Simulation summary

monoclinic hafnium(IV) oxide (space group P2_1/c), barium dopant on a hafnium site adjacent to an interstitial lithium atom by HSE06 (remark: the host may rearrange around Ba_Hf–Li_i(+1); the host may rearrange around Ba_Hf(+1); a lower state of Ba_Hf(+1) may be missing) => binding energy (Fermi level at the host's own trapped hole's level, energy released on pairing) -0.26 eV